DFT results

Compound	Case	Functional	Remark	Desorption energy of the etching product [eV]
β-ZrF4(100)	reaction Zr(hfac)4* → Zr vacancy + Zr(hfac)4(g) at a top Zr atom (originally bonded to 6 F), 1.54 nm² cell	ωB97M-V//r2SCAN+rVV10	not checked against measurements; a state may be metastable; crowded by its periodic images	1.95
amorphous ZrF4	reaction ZrCl3* + F* → Zr vacancy + ZrFCl3(g) at a top Zr atom (originally bonded to 6 F), 1.39 nm² cell	r2SCAN+rVV10	not checked against measurements; a state may be metastable; one site of one small amorphous model	1.96
fluorinated α-Al2O3(0001), with 10.2 F per nm²	reaction Al(HCOO)2* + F* → Al vacancy + AlF(HCOO)2(g) at a top Al atom (originally bonded to 3 F and 3 O), in a rebuilt form of the surface, 1.37 nm² cell	RPBE//r2SCAN+rVV10	not checked against measurements; the starting site has a lower form; the surface has many rebuilt forms, and lower ones may exist	3.43
non-crystalline HfF4	reaction Hf(PMe3)2* + 4 F* → Hf vacancy + HfF4(PMe3)2(g) at a top Hf atom (originally bonded to 6 F), 1.39 nm² cell	RPBE//r2SCAN+rVV10	not checked against measurements; a state may be metastable; one site of one small amorphous model	-0.24
NiCl2(10-14) slab	reaction NiI* + Cl* → Ni vacancy + NiClI(g) at a top Ni atom (originally bonded to 5 Cl), 1.44 nm² cell	ωB97M-V//r2SCAN+rVV10	not checked against measurements	3.41
fivefold site of GaF3(01-12)	reaction Ga(NMe2)* + 2 F* → Ga vacancy + GaF2(NMe2)(g) at a top Ga atom (originally bonded to 5 F), 2.01 nm² cell	HSE06-D3(BJ)//r2SCAN+rVV10	not checked against measurements; a state may be metastable; a structure isn't fully relaxed; its electronic state is in doubt	2.89
ScF3(100) (6-fold coordinated site)	reaction Sc* + 3 F* → Sc vacancy + ScF3(g) at a top Sc atom (originally bonded to 6 F), 1.62 nm² cell	rev-vdW-DF2//r2SCAN+rVV10	not checked against measurements; includes a rearrangement of the surface; the vacancy's form may be peculiar to r2SCAN+rVV10	4.35
fluorinated (-111)-oriented slab of monoclinic HfO2 with 18.3 × 10¹⁴ fluorine atoms per cm²	reaction Hf(py)2* + 4 F* → Hf vacancy + HfF4(py)2(g) (py = pyridine) at a top Hf atom (originally bonded to already come out onto the surface, 6.3 Å from its site, and has 6 F), in a rebuilt form of the surface, 1.31 nm² cell	rev-vdW-DF2//r2SCAN+rVV10	not checked against measurements; crowded by its periodic images; the surface has many rebuilt forms, and lower ones may exist; the surface is metastable, as it has a lower form	3.37